Calculated properties

Within PBEsol, Cu$_{2}$ZnSiO$_{4}$ [C2/m, #12] is found to have a formation energy of -1.50 eV per atom.
Within HSE06, Ba4Zr3O10 [I4/mmm] is found to have a formation energy of -3.33 eV per atom.
Within PET-OMat-S (machine-learned potential), NaHTe [P2$_{1}$/m, #11] is found to have a formation energy of -0.40 eV per atom.
KCd4Sb3 [P4/mmm] was studied in PBEsol+D3(BJ), where its formation energy equals -0.09 eV per atom.
Within r2SCAN, BaInAu2Zn [I-4m2] is found to have a formation energy of -0.58 eV per atom.
K$_{2}$LaYTe$_{4}$ [P2/m, #10] was studied in r2SCAN+D3(BJ)-ATM, where its formation energy equals -1.72 eV per atom.
Within r2SCAN, K$_{2}$PbZnF$_{6}$ [Fm$\bar{3}$m, #225] is found to have a formation energy of -2.71 eV per atom.
Ag$_{2}$HgI$_{4}$ [P$\bar{4}$2m, #111] was studied in r2SCAN+D3(BJ)-ATM, where its formation energy equals -0.51 eV per atom.
Within LAK, Hf$_{4}$CN$_{3}$ [P4/mmm, #123] is found to have a formation energy of -1.67 eV per atom.
Within PET-OMat-S (machine-learned potential), Li$_{2}$CuAs [P6$_{3}$/mmc, #194] is found to have a formation energy of -0.52 eV per atom.
Within RPA@r2SCAN, Na$_{2}$CaSbH [P4/mmm, #123] is found to have a formation energy of -0.69 eV per atom.
Co$_{6}$SiGe$_{2}$ [P$\bar{6}$2m, #189] was studied in WC (remark: doubtful: it includes the strain energy of another functional's geometry), where its formation energy equals -0.20 eV per atom.